DFT results

Crystal, Space group, Case, Method, "κL,c(300 K) from DFT (r2SCAN) + phonon BTE [W/(m·K)]", expt.
Al9 Bi2 Pb1 Sb7 Te1, R3m, temperature: 300, r²SCAN, 1.29, -
Li1 O6 Sc1 Ti2, R3, temperature: 300, r²SCAN, 4.93, -
Zn2SeS, P-4m2, temperature: 300, r²SCAN, 16.88, -
B1 C8 P1 Si8, P3m1, "temperature: 300, grain: 20", r²SCAN+rVV10, 334.08, -
As1 Pd1 Se1, Pbcn, temperature: 300, r²SCAN+rVV10, 17.79, -
orthorhombic YF3, -, temperature: 300, r²SCAN, 3.10, -
As1 Cs3 Te4, Pnma, temperature: 300, r²SCAN+rVV10, 0.22, -
Ge1 N3 P1, Cc, temperature: 300, r²SCAN, 59.80, -
Ge2 O6 Sn1, P4_2/mnm, "temperature: 300, grain: 20", r²SCAN, 28.01, -
B2 O3, Imm2, temperature: 300, r²SCAN, 100.53, "B2 O3 (amorphous): thermal conductivity 0.52 W/(m K) (298 K, hot-wire)"
Ge1 Pd1 S1, P2_13, temperature: 300, r²SCAN+rVV10, 19.95, -
Na6Cd9TiSn2O18, C2, temperature: 300, r²SCAN, 1.35, -